Calculated properties

[optB88-vdW//rev-vdW-DF2] bond scission of adsorbed CH2C(C)CH2O that gives CH2C(C)CHO* and H* on ruthenium (10-15) (remark: not checked against measurements): reaction energy with each species adsorbed separately = -0.23 eV
[r²SCAN+rVV10//rev-vdW-DF2] reaction Mo((CH3)3CN)2Cl2* + Al(CH3)2* → Mo((CH3)3CN)2Cl* + Al(CH3)2Cl* on Mo(110) (remark: this method puts whole depositions too far uphill): reaction energy with each species adsorbed separately = 0.23 eV